Computed values

A neutral O interstitial in BaH4O3 (space group Pmc21) (32-atom cell, from the pure elements) was studied in r²SCAN, where its formation energy equals 1.01 eV.
H_i^{×} in La8GeSe7 (space group I4/mmm, No. 139) (32 atoms per supercell, pure elements as reference) was studied in r²SCAN, where its formation energy equals -0.09 eV.
V_Mg^{×} in Ba-Mg-Ag compound Ba2MgAg2 (space group P4/mbm, No. 127) (30 atoms per supercell, pure elements as reference) was studied in HSE (remark: doubtful: it includes the strain energy of another functional's geometry), where its formation energy equals 0.47 eV.
Within r2SCAN+SOC, V_Zn^{×} (next to 3 Se and 1 Te) in Cd5Zn3Se2Te6 (space group R3m, No. 160) (48 atoms per supercell, pure elements as reference) (remark: doubtful: it includes the strain energy of another functional's geometry) is found to have a formation energy of 2.47 eV.
O_i^{×} in Pt-Ni compound Pt4Ni (space group I4/m, No. 87) (supercell of 30 atoms, under platinum-rich conditions) was studied in r²SCAN (remark: doubtful), where its formation energy equals 2.01 eV.
N_i^{×} in Ta-Mn-Ni compound TaMnNi14 (space group P4/mmm, No. 123) (32 atoms per supercell, pure elements as reference) was studied in vdW-DF2 (remark: doubtful: it includes the strain energy of another functional's geometry), where its formation energy equals 1.75 eV.
Sc_Ti^{×} in Sc-Ti-Mn compound ScTiMn4 (space group F-43m, No. 216) (24 atoms per supercell, pure elements as reference) was studied in AM05 (remark: doubtful: it includes the strain energy of another functional's geometry), where its formation energy equals 0.23 eV.
Within vdW-DF-cx, Ir_Ru^{×} in V-Ru-Ir compound VRuIr6 (space group P4/mmm, No. 123) (32 atoms per supercell, pure elements as reference) (remark: doubtful: it includes the strain energy of another functional's geometry) is found to have a formation energy of 0.12 eV.
In_Ti^{×} (15-fold site) in titanium indium nitride (Ti3InN) (space group Cmmm, No. 65) (30 atoms per supercell, pure elements as reference) was studied in r2SCAN+SOC (remark: doubtful: it includes the strain energy of another functional's geometry), where its formation energy equals 2.49 eV.
V_Se^{×} (site 2 of 6) in Hf4TiS4Se6 (space group P3m1, No. 156) (45 atoms per supercell, pure elements as reference) was studied in rVV10, where its formation energy equals 3.41 eV.
Within GGA-PBEsol, Hf_Ag^{×} (site 2 of 2) in CsRbAg2HfSe4 (space group P2, No. 3) (36 atoms per supercell, pure elements as reference) is found to have a formation energy of 0.86 eV.
Within MACE-MPA-0+D3(BJ) (machine-learned potential), a neutral As-on-Al antisite (next to 1 As and 3 Sb) in In2Al2AsSb3 (space group Pm) (32-atom cell, from the pure elements) is found to have a formation energy of 1.27 eV.
Ge_Pd^{×} in hafnium palladium germanide (HfPdGe) (space group P63mc, No. 186) (36 atoms per supercell, pure elements as reference) was studied in HSE (remark: doubtful: it includes the strain energy of another functional's geometry), where its formation energy equals 2.98 eV.
Within r2SCAN+rVV10, Ba_i^{×} in barium osmium cobalt oxide (BaOsCoO6) (space group P312, No. 149) (27 atoms per supercell, pure elements as reference) is found to have a formation energy of -2.57 eV.
Within GGA-PBEsol, a neutral Rh-on-Ge antisite (5-fold site) in La2Rh4ZnGe3 (space group P-4m2) (30-atom cell, from the pure elements) is found to have a formation energy of 2.07 eV.
Within PET-OMat-S (machine-learned potential), a neutral N interstitial in Sr2Cu4GeAs3 (space group P-4m2) (30-atom cell, from the pure elements) is found to have a formation energy of 0.97 eV.